Calculated properties

With ωB97M-V//ωB97X-D3(BJ), we obtain for the protonolysis reaction SnH$_{3}$(CH$_{3}$)(g) + H$_{2}$(g) → SnH$_{4}$(g) + CH$_{4}$(g) a molar reaction enthalpy Δ$_{r}$H at T = 298 K of -36.4 kJ/mol, a reaction Gibbs free energy (T = 100 °C, p = 1 bar) of -36.6 kJ/mol, a reaction Gibbs free energy (T = 200 °C, p = 1 bar) of -36.2 kJ/mol, a reaction Gibbs free energy (T = 300 °C, p = 1 bar) of -35.4 kJ/mol and a reaction Gibbs free energy (T = 400 °C, p = 1 bar) of -34.3 kJ/mol.

With PW6B95-D3(BJ)//ωB97X-D3(BJ), we obtain for gas-phase ligand exchange between HfH$_{3}$F and AlH$_{3}$ to form HfH$_{4}$ and AlH$_{2}$F (remark: not checked against measurements) a molar reaction enthalpy Δ$_{r}$H at T = 298 K of 65.6 kJ/mol.